First-principles data

C15 V2Ta (Fd-3m)
functional: r²SCAN
bulk modulus: 208 GPa
experiment: bulk modulus 194 GPa (C15, 298 K)

Pd5Os4 (I4/mmm)
functional: PET-OMat-S (machine-learned potential)
bulk modulus: 230 GPa

Au3ZrSr2Sb4 (P-4m2)
functional: GGA-PBEsol
bulk modulus: 74 GPa

Mg2SO4 (P2/c)
functional: MACE-MPA-0+D3(BJ) (machine-learned potential)
bulk modulus: 44 GPa

Y5SiSe4 (I4/m)
functional: MACE-MPA-0 (machine-learned potential)
bulk modulus: 71 GPa

Ag4Au (I4/m)
functional: HSE
bulk modulus: 98 GPa

SnMg3SSe3 (Cm)
functional: MACE-MPA-0 (machine-learned potential)
bulk modulus: 55 GPa

Cu2MgGeTe4 (I-4)
functional: MACE-MPA-0+D3(BJ) (machine-learned potential)
bulk modulus: 48 GPa

Cu2Pd5Cr (I4/mmm), using the CrNi5Cu2 cell parameters
functional: r²SCAN
bulk modulus: 530 GPa

UAsSe (P4/nmm)
functional: r²SCAN
bulk modulus: 81 GPa
experiment: bulk modulus 99 GPa

Y2BaO2 (I4/mmm)
functional: SevenNet-l3i5 (machine-learned potential)
remark: doubtful: it relaxed to a cell whose proportions differ from the given one's by over 8%
bulk modulus: 82 GPa

AlB3N4 (Cm)
functional: GFN1-xTB (tight binding)
remark: doubtful: it relaxed to a cell whose proportions differ from the given one's by over 8%
bulk modulus: 132 GPa

InZnAgPd (F-43m)
functional: HSE
bulk modulus: 109 GPa

CaAl2As2 (P63/mmc), on the lattice of CaTl2As2
functional: GGA-PBEsol
bulk modulus: 24 GPa

Ag5Pd4 (Immm), using the Pd4Cu5 cell parameters
functional: GGA-PBEsol
bulk modulus: 400 GPa

W2Ta (Fd-3m)
functional: r²SCAN
bulk modulus: 272 GPa

MnFe3Si4 (R3)
functional: PET-OMat-S (machine-learned potential)
bulk modulus: 213 GPa

In2Ru (P4/mmm)
functional: MACE-MPA-0 (machine-learned potential)
bulk modulus: 91 GPa

Ca2C (Fm-3m)
functional: optB86b-vdW
bulk modulus: 58 GPa

ZnCd2MgTe4 (P-42m)
functional: r²SCAN
bulk modulus: 42 GPa

Ni2Co3Mn3 (Immm)
functional: GGA-PBEsol
bulk modulus: 201 GPa

Hf6AlGaN (P3m1)
functional: GGA-PBEsol
bulk modulus: 131 GPa

CoFe5MnGe (P2/m), P2/m configuration, 32% heteroatomic pairs
functional: GGA-PBEsol
bulk modulus: 200 GPa

CAsF5N2OTe2 (P2_1/c)
functional: rVV10
bulk modulus: 19 GPa

Ni2TaZrSi4 (P4mm)
functional: PET-OMat-S (machine-learned potential)
bulk modulus: 153 GPa

Cd2Cu2Ba2Te5 (C2/m)
functional: r²SCAN
bulk modulus: 33 GPa

Al4NiRhRu2 (P4mm)
functional: PET-OMat-S (machine-learned potential)
bulk modulus: 181 GPa

Pb2BaTe3 (P-3m1)
functional: PET-MAD-S 1.6 (machine-learned potential)
bulk modulus: 36 GPa

PbCsH (P2_1/m)
functional: GGA-PBEsol
bulk modulus: 11 GPa

Bi2Ba5OTe (P4/mmm)
functional: r²SCAN
bulk modulus: 33 GPa

3C-silver
functional: GGA-PBEsol
bulk modulus: 119 GPa
experiment: bulk modulus 100.7 GPa (300 K)

C14H8S2 (P2_1/c)
functional: r²SCAN+D3(BJ)
bulk modulus: 12 GPa